crystal; space group; measured; method; remark; bulk modulus B_0 [GPa]
HfTiCo2Sb2; R3m; -; GGA-PBEsol; -; 156
Ga6P5N; P31m, #157; -; PET-OMat-S (machine-learned potential); -; 84
Y2Sc6AlInN10; Pm, #6; -; SevenNet-0 (machine-learned potential); -; 194
Fe2Co3Al; P4/mmm, #123; -; EAM (force field); -; 152
ScInN2; P2/m; -; PET-OMat-S (machine-learned potential); -; 178
ordered GeS1.75Se0.25; P3m1, #156; -; PET-OMAD-S+D3(BJ) (machine-learned potential); -; 49
SnGeSi4; Imm2; -; GGA-PBEsol; -; 77
In4Ga4As4Bi3Sb; R3m; -; PET-OMat-S (machine-learned potential); -; 41
La2SeO6; C2/c, #15; -; MACE-MPA-0+D3(BJ) (machine-learned potential); -; 116
MgHg2ZnS4; Pmm2, #25; -; MACE-MPA-0+D3(BJ) (machine-learned potential); -; 61
LiCuIn2Te4; I-4, #82; -; PBE+D3(BJ); -; 38
CoPt2Ni; Pmmm, #47; -; EAM (force field); -; 224
Cu3AgIn4S8; C2, #5; -; SevenNet-0+D3(BJ) (machine-learned potential); -; 62
Y4As2S3; P-6m2, #187; -; LDA; -; 73
Ti5NiBSi2; Amm2, #38; -; MACE-MPA-0 (machine-learned potential); -; 150
CdSnSb2; R3m, #160; -; PET-OMAD-S (machine-learned potential); -; 41
YSc3Cu4; Im-3m; -; r²SCAN; -; 89
ScInO3; R3c, #161; -; GGA-PBEsol; -; 176
Fe4Cu2PtNi; Amm2, #38; -; PET-OMat-S (machine-learned potential); -; 164
CaMgC2N4; C2/m, #12; -; GGA-PBEsol; -; 87
MgAs2O6; C2/m, #12; -; GGA-PBEsol; -; 53
ordered HgS0.5Se0.5; P3m1, #156; -; GGA-PBE; -; 46
KNaTaAsO6; F-43m, #216; -; GGA-PBE; -; 180
ordered NiGe0.5Si0.5; P2_1/m, #11; -; SevenNet-l3i5 (machine-learned potential); -; 163
Pb3S2Se; Imm2, #44; -; PET-OMAD-S (machine-learned potential); doubtful; 51
TaP4; C2/c, #15; -; MACE-MPA-0 (machine-learned potential); -; 118
Sn3SiSSe7; P1; -; PET-MAD-S 1.6 (machine-learned potential); -; 17
ordered PdGe0.5Si0.5; P2_1/m, #11; -; MACE-MPA-0 (machine-learned potential); -; 125
AlN; Fm-3m, #225; bulk modulus 221 GPa (rock-salt, high-pressure phase, zero-pressure value, energy-dispersive XRD); PET-OMAD-S (machine-learned potential); -; 252
PtZnSn2; P-3m1; -; PET-OMAD-S (machine-learned potential); -; 80
ordered Mg0.75Zn0.25O; Pmmm, #47; -; GGA-PBEsol; -; 164
HfWC; P3m1, #156; -; GGA-PBE; -; 237